* AgBiF4 [I41/amd], (110) surface, ending in 2 F over AgBi, from the bulk band edges: r²SCAN ionization energy 5.84 eV
* Ba2B2O5 [P21/c], (100) surface, ending in O over Ba and O, from the bulk band edges: HSE06 ionization energy 5.25 eV
* CaMg2Bi2 [P-3m1], (10-10) surface, ending in half a plane of Ca over MgBi, from the bulk band edges: r²SCAN+rVV10 ionization energy 3.21 eV
* CuP15 [P-1], (-111) surface, ending in P over P, CuP, P, P and 6 P, from the bulk band edges: HSE06 ionization energy 5.53 eV
* ZnHgS2 [P-4m2, No. 115], (100) surface plane, outermost layer ZnS, subsurface HgS, from the bulk band edges: r²SCAN ionization energy 5.77 eV
* Rb8Fe2O7 [P21/c], (110) surface, ending in Rb over O and Rb, from the bulk band edges: HSE06 ionization energy 2.76 eV
* C3H12Li2N6O7S [C2/c, No. 15], (100) surface plane, outermost layer H, subsurface HON, from the bulk band edges: HSE06 ionization energy 6.89 eV
* Ba3Cu2O5 [Immm], (114) surface, ending in Cu over BaO, from the bulk band edges: HSE06 ionization energy 4.81 eV
* olivine-type Ca2SiS4, (010) surface plane, outermost layer half a layer of Ca, subsurface S, from the bulk band edges: HSE06 ionization energy 5.77 eV
* RhGaSr3O6 [R-3c, No. 167], (10-11) surface plane, outermost layer half a layer of Rh, subsurface O, from the bulk band edges: r²SCAN ionization energy 4.35 eV
* Cu2Ag2O3 [I41/amd, No. 141], (101) surface plane, outermost layer O, subsurface Ag3Cu, from the bulk band edges: HSE06 ionization energy 5.69 eV
* SmTlSe2 [R-3m, No. 166], (0001) surface plane, outermost layer half a layer of Tl, subsurface Se, from the bulk band edges: r²SCAN+rVV10 (remark: 4f levels left out) ionization energy 3.83 eV
* strontium hexaaluminate (Al12SrO19), (10-10) surface plane, outermost layer Sr (out of SrAl6O2), subsurface O, half a layer of O, Al6O2 (out of SrAl6O2) and 2 O, from the bulk band edges: r²SCAN ionization energy 6.40 eV
* MnBa2O3 [C2/c, No. 15], (010) surface plane, outermost layer 2 Ba, subsurface 2 O, from the bulk band edges: HSE06 ionization energy 2.61 eV
* cubic HgF2, (110) surface plane, outermost layer HgF2, subsurface HgF2, from the bulk band edges: r²SCAN ionization energy 7.66 eV
* Al2Sr5As6 [Pbam, No. 55], (110) surface plane, outermost layer half a layer of Sr, subsurface Al, from the bulk band edges: r²SCAN+rVV10 ionization energy 3.28 eV
* K3BP2 [C2/c, No. 15], (001) surface plane, outermost layer K, subsurface P, from the bulk band edges: r²SCAN+rVV10 ionization energy 2.43 eV
* La2Ca3Si4 [P21/c, No. 14], (11-1) surface plane, outermost layer half a layer of Ca, subsurface La, from the bulk band edges: r²SCAN ionization energy 2.51 eV
* InCuGeSe4 [I-4, No. 82], (100) surface plane, outermost layer half a layer of Se, subsurface half a layer of Se and CuInGe, from the bulk band edges: HSE06 ionization energy 6.38 eV
* NpO2F2 [R-3m, No. 166], (0001) surface plane, outermost layer O, subsurface NpF2, from the bulk band edges: r²SCAN+rVV10 ionization energy 8.05 eV
* Ga2CaS4 [Fddd, No. 70], (001) surface plane, outermost layer half a layer of Ca, subsurface S, from the bulk band edges: r²SCAN ionization energy 5.09 eV
* Cd8Te7Se [F-43m, No. 216], (110) surface plane, outermost layer Cd4Te3Se, subsurface Cd4Te4, from the bulk band edges: r²SCAN+rVV10 ionization energy 5.53 eV
* RuBaO4F [P-1, No. 2], (001) surface plane, outermost layer O, subsurface F, from the bulk band edges: HSE06 ionization energy 6.85 eV
* GeAs2Se4 [R-3m, No. 166], (10-17) surface plane, outermost layer Se, subsurface GeAs2Se2, from the bulk band edges: r²SCAN+rVV10 ionization energy 4.85 eV
* rhombohedral CrBr3, (0001) surface plane, outermost layer 3 Br, subsurface 2 Cr, from the bulk band edges: HSE06 ionization energy 7.51 eV
* CoBaTeO6 [C2, No. 5], (001) surface plane, outermost layer half a layer of Ba, subsurface 3 O, from the bulk band edges: r²SCAN+U ionization energy 3.91 eV
* NaSbF6 [Fm-3m, No. 225], (110) surface plane, outermost layer 2 F, subsurface NaSbF2, from the bulk band edges: HSE06 ionization energy 11.73 eV
* CuSnIrS4 [Imma], (101) surface, ending in Sn over Cu, from the bulk band edges: r²SCAN ionization energy 4.29 eV
* Y3Gd5O12 [I212121, No. 24], (011) surface plane, outermost layer O, subsurface GdO, from the bulk band edges: HSE06 ionization energy 5.79 eV
* V5Ba5O14 [P-3m1, No. 164], (10-10) surface plane, outermost layer Ba2VO (out of Ba2VO2), subsurface O, from the bulk band edges: r²SCAN ionization energy 2.14 eV
* GaHo3O6 [Cmc21, No. 36], (100) surface plane, outermost layer half a layer of O, subsurface Ho, half a layer of O and HoGaO2, from the bulk band edges: HSE06 (remark: 4f levels left out) ionization energy 6.66 eV
* Mn2O4B [P21/c, No. 14], (12-1) surface plane, outermost layer O, subsurface O, O and 2 O, from the bulk band edges: r²SCAN+U ionization energy 5.34 eV